Computed values

When GeZnSi2O6 [No. 146] is calculated with SevenNet-l3i5 (machine-learned potential) (remark: doubtful: it relaxed to a cell whose proportions differ from the given one's by over 8%; without LO-TO splitting), the highest-frequency Γ mode without LO–TO splitting is 756 cm⁻¹.